According to DEVSIM, from AMSET on HSE06's bands, strontium zirconium oxide (SrZr2O5) (Pnma, no. 62) (carriers: electrons, level: amset-hse06, length: 16, thickness: 5, oxide: 1, gates: 2, supply: 0.7, off: -8) has an on-state current of the n-type transistor of 209 μA/μm.